Calculated properties

Q: What does DFT (r2SCAN) give for Ag2CrS2F (P-3m1)?
A: The net magnetic moment μ is 0.00 Bohr magnetons per atom.

Task: estimate the r2SCAN+U result for MgV3O8 (Cm).
Answer: net magnetic moment μ 0.08 Bohr magnetons per atom

Task: estimate the DFT (r2SCAN) result for Sr5BiNi2O10 (I4/mmm).
Answer: net magnetic moment μ 0.06 Bohr magnetons per atom

Q: What does DFT (r2SCAN) give for Sr2MgRuO6 (C2/m)?
A: The net magnetic moment μ is 0.20 Bohr magnetons per atom.